Calculations on wurtzite AlP with GW (G₀W₀@PBE) yield a computed minimum direct band gap of 3.354 eV. In the lab, AlP (phase not stated) shows a smallest direct gap of 3.62 eV (77 K).

With DFT-LDA, we obtain for Al8P2As3Sb3 (P3m1) a computed band gap E_g of 0.16 eV.

Calculations on orthorhombic SnGeO4 (Pnc2) with r2SCAN meta-GGA yield a maximum distance from O to its first-shell neighbors of 2.072 Å.

With DFT (PBE), we obtain for rhombohedral NbSi6C7 (R3m) (+2% isotropic strain within the (0001) plane) a cell volume per atom of 11.4 Å3/atom.

With r2SCAN meta-GGA, we obtain for a sheet of AlSe (-0.75% uniaxial strain along a shortest lattice vector) a resulting in-plane strain in the transverse direction of 0.063 %.

With r2SCAN meta-GGA, we obtain for rhombohedral SnGeSi12 (R3m) (+1.5% isotropic strain within the (0001) plane) a computed minimum direct band gap of 0.553 eV.

Calculations on GaAlBAs3 (P3m1) with DFT (PBE) yield a cell volume per atom of 20.3 Å3/atom.

Calculations on In2PSb (P3m1) with SCAN yield a computed band gap E_g of 0.00 eV.